Relaxed structures from a DFT study of an ordered monolayer of the thiol C10H5F17S (R-SH → RS* + H*, R = 1H,1H,2H,2H-perfluorodecyl, H* on a surface anion) on bare monoclinic HfO2(001)

They can include metastable forms, forms that only their symmetry keeps from distorting, and reference structures, such as a clean host or a free molecule. Many lattices were held, and may come from another functional. Learned potentials proposed many of the starting structures, and made any amorphous part.

A slab (10 C, 17 F, 5 H, 8 Hf, 16 O and 1 S atoms), relaxed in rev-vdW-DF2 with the first 6 atoms held:
57
Lattice="5.0895 0 0 0 5.1842 0 0 0 42" pbc="T T F"
O 4.043 3.686 1
O 1.29 1.035 1.263
Hf 2.806 4.949 1.895
Hf 0.106 2.399 2.099
O 1.55 3.67 2.667
O 3.633 1.3 2.998
O 3.939 3.97 3.573
O 0.851 1.628 4.024
Hf 2.481 2.813 4.461
Hf 4.746 0.219 4.83
O 1.28 4.229 5.237
O 3.166 1.297 5.761
O 3.616 3.824 6.158
O 0.398 0.914 6.725
Hf 2.083 4.961 7.078
Hf 4.291 2.351 7.496
O 0.902 3.485 7.802
O 2.763 1.24 8.417
O 3.231 3.914 8.808
O 0.013 1.679 9.399
Hf 1.594 2.874 9.696
Hf 3.955 0.167 10.096
O 0.561 4.349 10.433
O 2.692 1.629 10.986
H 2.942 2.144 11.802
S 3.383 4.201 12.305
H 1.219 0.062 12.641
C 2.101 5.079 13.275
H 2.532 0.863 13.571
H 1.085 3.426 14.285
C 1.746 4.275 14.527
H 2.657 3.874 14.999
F 4.952 0.476 15.059
C 1.051 5.147 15.559
F 1.844 1.051 15.873
F 4.841 3.457 16.591
C 0.737 4.37 16.88
F 1.87 3.688 17.226
F 4.312 0.813 17.727
C 0.288 0.048 18.11
F 1.326 0.866 18.456
F 3.823 3.714 19.092
C 4.967 4.397 19.38
F 0.872 3.501 19.65
F 3.802 1.042 20.378
C 4.723 0.077 20.673
F 0.807 0.675 21.027
F 3.003 3.873 21.594
C 4.204 4.438 21.909
F 0.015 3.444 22.176
F 3.083 1.07 22.986
C 4.008 0.093 23.219
F 0.099 0.674 23.577
F 2.33 3.853 24.212
C 3.513 4.454 24.458
F 4.418 3.516 24.811
F 3.354 0.128 25.493

A slab (10 C, 17 F, 5 H, 16 Hf, 32 O and 1 S atoms), relaxed in rev-vdW-DF2 with the first 12 atoms held:
81
Lattice="5.0895 0 0 0 10.3684 0 0 0 42" pbc="T T F"
O 4.043 3.686 1
O 4.043 8.87 1
O 1.29 1.035 1.263
O 1.29 6.219 1.263
Hf 2.806 4.949 1.895
Hf 2.806 10.133 1.895
Hf 0.106 2.399 2.099
Hf 0.106 7.583 2.099
O 1.55 3.67 2.667
O 1.55 8.854 2.667
O 3.633 1.3 2.998
O 3.633 6.484 2.998
O 3.929 3.966 3.588
O 3.933 9.149 3.576
O 0.878 1.588 3.999
O 0.873 6.772 3.981
Hf 2.473 2.805 4.471
Hf 2.483 7.968 4.459
Hf 4.754 0.217 4.827
Hf 4.747 5.415 4.826
O 1.215 4.146 5.313
O 1.232 9.33 5.307
O 3.174 1.282 5.75
O 3.183 6.452 5.698
O 3.63 9.021 6.145
O 3.559 3.804 6.192
O 0.421 0.968 6.698
O 0.504 6.219 6.65
Hf 2.049 4.936 7.093
Hf 2.091 10.142 7.085
Hf 4.242 2.32 7.528
Hf 4.463 7.678 7.484
O 0.631 3.71 7.977
O 1.002 8.765 8.024
O 2.977 6.444 8.29
O 2.642 1.266 8.395
O 3.437 9.067 8.815
O 3.04 3.891 8.851
O 5.001 1.54 9.389
O 0.246 6.793 9.372
Hf 2.003 7.733 9.697
Hf 1.402 2.843 9.805
Hf 4.117 5.304 9.924
Hf 3.525 0.372 10.26
O 0.357 4.161 10.798
O 2.866 6.403 10.921
O 2.466 1.777 11.043
O 2.093 9.329 10.964
H 1.333 9.688 11.587
S 4.931 0.133 12.357
H 4.395 7.408 12.391
H 0.797 7.946 13.233
C 4.788 7.883 13.306
H 3.087 9.256 13.346
C 4.175 9.272 13.494
F 4.05 4.833 13.551
F 1.062 5.537 13.586
C 4.984 5.506 14.298
F 1.434 3.039 14.537
C 4.482 6.984 14.489
H 4.375 9.651 14.504
F 3.126 6.946 14.735
F 4.411 2.555 15.028
C 0.449 3.19 15.468
C 0.138 4.725 15.632
F 5.072 7.508 15.623
F 1.959 0.645 15.747
F 1.199 5.294 16.275
F 4.107 4.87 16.398
F 4.972 0.366 16.48
C 1.087 0.951 16.757
C 0.911 2.51 16.813
F 2.26 8.614 17.051
F 2.116 3.03 17.184
F 5.072 2.807 17.768
C 1.631 0.323 18.092
C 1.629 9.126 18.131
F 0.368 8.649 18.18
F 2.915 0.734 18.289
F 0.867 0.749 19.139
F 2.283 8.727 19.244
